Computed values

formula	space group	theory	remark	magnetic moment [μB per atom]
orthorhombic vanadium platinum antimonide VPt2Sb3	Imm2	r²SCAN+rVV10	-	0.03
orthorhombic Ni-Cu compound NiCu3	Cmmm	DFT (r2SCAN)	the magnetic order is undecided	0.08
orthorhombic bismuth cobalt oxide Bi2CoO5	Pmc21	r²SCAN+U+rVV10	-	0.00
hexagonal Cu3MnScHfO6	P6322	r²SCAN+U	the magnetic order is undecided	0.00
monoclinic VBSeS3	C2/m	r²SCAN+rVV10	the magnetic order is undecided	0.00
orthorhombic chromium nickel carbide CrNiC	Pmm2	DFT (r2SCAN)	-	0.16
orthorhombic sodium manganese oxide Na4MnO4	Cmcm	r²SCAN+U	-	0.33
SnGeC	Cmmm	DFT (r2SCAN)	-	0.00